Si dangling bond (backed by three O) with As in place of the Si near the interface of SiO2 on Si0.75Ge0.25(110) strained to Si, a-SiO₂ side of interface 2, d = 4.3 Å by HISS (remark: one site in one model; shallow levels aren't counted) => q (E_VBM ≤ EF ≤ E_CBM, Si₀.₇₅Ge₀.₂₅) 0.00 e